Calculated properties

When CaInTeI2 (P-3m1) is calculated with HSE06, the calculated smallest direct band-gap energy Eg,dir is 1.71 eV.